Simulation summary

Within HSE06 on r2SCAN geometries, a Zn atom (bonded to 4 O; 3.27 Å from the defect) at an O vacancy holding one H (charge -1; as H on metal; the missing O was bonded to 1 In, 1 Ga and 1 Zn; nearest metals Ga at 1.5 Å, Zn at 1.7 Å, In at 2.3 Å, Zn at 3.0 Å and Zn at 3.3 Å) in amorphous InGaZnO$_4$ with a low mass density of 5.24 g cm⁻³ (remark: such values missed their lab check; a learned potential made the glass; it may ionize in a larger cell; metals trap two of the electrons, and in HSE06 such forms are almost never as stable as charge +1) is found to have a quadrupole coupling C_Q of ⁶⁷Zn of 20.3 MHz.
Within HSE06 hybrid DFT, the W$_{\mathrm{Cd}}$ defect in zinc-blende cadmium telluride (charge-state-specific ground-state geometry) (remark: not checked against measurements) is found to have a relaxation volume (charge +1, Fermi level at the valence band top) of -3.0 Å³, a relaxation volume (charge +1, Fermi level at the conduction band bottom) of 10.8 Å³, a slope of the formation energy with tensile biaxial strain in the (001) plane (charge +1, Fermi level at the valence band top) of 5 meV/%, a slope of the formation energy with tensile strain under uniaxial stress along [110] (charge +1, Fermi level at the valence band top, minimum over orientations) of -9 meV/% and a slope of the formation energy with tensile strain under uniaxial stress along [110] (charge +1, Fermi level at the valence band top, maximum over orientations) of 14 meV/%.
Within r2SCAN meta-GGA, the Y$_{\mathrm{Hf}}$-Li$_{\mathrm{i}}$ complex in m-hafnium oxide (charge state 0) is found to have a Bader charge of O (one atom 4.2 Å from the defect's centre) of -1.31 e, a Bader charge of Hf (one atom 4.6 Å from the defect's centre) of 2.62 e and a Bader charge of O (one atom 6.4 Å from the defect's centre) of -1.35 e.
a shorted capacitor of tetragonal (P4mm) BaTiO3 (001) on SrO-ended SrRuO3(001) and under TiN(001) (17 cation planes thick, ending in TiO2, cubic perovskite SrRuO3 and rock-salt TiN strained to fit the film, abrupt single-domain model, polarized away from the top interface, planes counted from the interface that the polarization points away from) was studied in r2SCAN+rVV10 (remark: not checked against measurements; the top electrode is strained by up to 6.1%), where its density of states at the Fermi level in cation plane 7 equals 0.0011 per eV per cation, its density of states at the Fermi level in cation plane 8 equals 1.5e-05 per eV per cation, its density of states at the Fermi level in cation plane 9 equals 0.00095 per eV per cation, its density of states at the Fermi level in cation plane 10 equals 1.2e-05 per eV per cation, its density of states at the Fermi level in cation plane 11 equals 0.00078 per eV per cation and its density of states at the Fermi level in cation plane 12 equals 1.1e-05 per eV per cation.